First-principles data

Within LDA, the neutral point defect Ir(Hf) (14-fold site) in IrHf₆Sb₂ (P31m) (27-atom cell, from the pure elements) (remark: doubtful: it includes the strain energy of another functional's geometry) is found to have a formation energy of 1.23 eV.

PbMo₇Nb₄Ti₄ (Cmmm) (middle pair) was studied in vdW-DF3-opt1 (remark: doubtful: it includes the strain energy of another functional's geometry), where its E_int of the pair (< 0 for attraction) equals -0.013 eV.

A sheet of ZrS₂I₂ (P1̄) (2 layers) was studied in LDA, where its computed Eg^dir equals 1.272 eV.

Within rev-vdW-DF2, Sc2BiS (R-3m) (remark: doubtful: it includes the strain energy of another functional's geometry) is found to have an E_f of -1.32 eV per atom.

Within r²SCAN, the point defect Cr(Ni) in L12 Ni₃Mn (1 in 24) is found to have a DOS near EF (about ±0.4 eV) of 0.703 states/eV per atom, a spin polarization near the Fermi level of -13.48 % and a largest local spin magnetic moment μ_spin of 3.619 μB.

The point defect As(S) (site 2 of 5) in W₂NbS₅Te (Cm) (6.67% As) was studied in LDA, where its DOS near EF (about ±0.4 eV) equals 0.468 states/eV per atom.

Within SCAN, the point defect Hg(Cu) in stannite CZTS (1 in 8) (remark: doubtful: it includes the strain energy of another functional's geometry) is found to have a substitution energy of 1.54 eV.

Within PBEsol, the point defect Cl(Br) (next to 3 Mn) in a sheet of Mn₂PbBr₆ (1 in 18) is found to have a total spin magnetic moment of the cell of 30 μB and a largest local spin magnetic moment μ_spin of 4.486 μB.

Ga₇Cu₂Sr₃ (C2/m) was studied in r²SCAN, where its E_f equals -0.37 eV per atom.

Within LDA, ScY₃C₂Se₂ (112̄0) (P3m1) (9.1 Å film) is found to have an electron affinity χ of 3.88 eV.

Ca₃SiN₃ (R3̄) was studied in r²SCAN, where its bulk elastic modulus equals 92 GPa.

Within MACE-MPA-0 (machine-learned potential), Nb₂ZrBaO₈ (P3̄m1) is found to have an average volume per atom of 19.0 Å³ per atom.

Within r²SCAN, the neutral point defect Cu(In) (next to 12 Cu and 4 In) in In₃Cu₈Hf (P1) (36-atom cell, from the pure elements) is found to have a formation energy of 0.20 eV.

Sn₆AuPdSb₂ (100) (C2) (11.6 Å film) was studied in PET-MAD-S 1.6 (machine-learned potential) (remark: doubtful: the cells may differ in a second way, such as a distortion that only some of them made, so their differences needn't come from the stated change), where its surface energy equals 0.28 J m⁻².

The (110) surface of beta-RbCrCl3 (C2/m) (12.0 Å film) was studied in LDA (remark: not the ground state; doubtful: it includes the strain energy of another functional's geometry), where its surface energy equals 0.13 J m⁻².

A neutral Nb vacancy (site 3 of 3) in TaNb7 (I4/mmm) (32-atom cell) was studied in r2SCAN+SOC, where its DOS near EF (about ±0.4 eV) equals 1.325 states/eV per atom.

Within HSE06, Ac₂Li₆As₃P (Cm) is found to have a Debye temperature derived from elastic moduli of 335.4 K.

Within HSE06, InZn₁₅ (P6̄m2) is found to have a DOS near EF (about ±0.4 eV) of 0.188 states/eV per atom.

Within HSE06, the point defect Sb(Co) in C15 Co₂Ta (1 in 16) (remark: doubtful: the cells may be in different spin or electronic states, so their differences needn't come from the stated change) is found to have a substitution energy of -1.12 eV.

Ga₂Ta₃N (001) (P4₁32) (3.5 Å film) was studied in HSE06, where its computed bandgap equals 0.00 eV.

Within HSE06, TaCaNO₂ (100) (I4/mcm) (8.1 Å film) is found to have a computed bandgap of 2.84 eV. Experimentally, bulk TaCaNO2 (perovskite, Pnma) has an optical gap of 2.4 eV (powder, from absorption onset wavelength, diffuse reflectance).

A (11-20) film of ZnSnSbBi (about 9 Å thick (on the ordered crystal's own axes)) was studied in BEEF-vdW, where its workfunction equals 4.52 eV.

The (100) face of LaVO₄ (lanthanum vanadate) (P4/nbm) (11.5 Å film) was studied in r²SCAN, where its computed Eg^dir equals 3.237 eV.

Within r²SCAN, PtTi₂ScN (100) (I4/mcm) (5.7 Å film) is found to have a nearest-neighbor distance averaged over all atoms of 2.152 Å, a film thickness t from the outermost nuclear positions of 4.521 Å and a separation of the closest pair of atoms of 1.955 Å.

BaZrO₃ (barium zirconate) (R3̄) was studied in r2SCAN+rVV10, where its electron effective mass equals 0.54 mₑ.

Within r2SCAN+D4, Rb₃OI (112̄0) (P6₃/mmc) (7.7 Å film) is found to have a surface energy of 0.16 J m⁻².

Within r2SCAN+rVV10, PdCoZr₄ (101) (P4/mcc) (6.2 Å film) is found to have a DOS near EF (about ±0.2 eV) of 1.039 states/eV per atom.

Within HSE06, the point defect Y(Sr) in CuSrTeF (P4/nmm) (25% Y) is found to have a computed max. energy gap near EF of 1.464 eV, a computed E_LUMO − E_HOMO of 0.506 eV, a total spin magnetic moment of the cell of 1 μB and a largest local spin magnetic moment μ_spin of 0.360 μB.

Within r²SCAN, Al₂CuPtRu₂ (Cmmm) is found to have a DOS near EF (about ±0.4 eV) of 0.747 states/eV per atom.

Within PBEsol, the point defect Pb(Na) (8-fold site) in UNa₂TeO₇ (Ama2) (1 in 8) is found to have a length of lattice vector a of 7.588 Å, a b-axis lattice constant of 10.43 Å, a unit-cell edge length c of 7.571 Å, a mean distance between the dopant and its 8 nearest neighbours of 2.663 Å and a change in cell volume per atom of 0.767 %.

Within GAM, the (010) surface of Fe3B4 (Immm) (5.9 Å film) is found to have a workfunction of 5.04 eV.

The neutral point defect In(As) in GaIn₄NAs₄ (I4̄) (30-atom cell, from the pure elements) was studied in HSE06 (remark: doubtful: it includes the strain energy of another functional's geometry), where its formation energy equals 2.75 eV.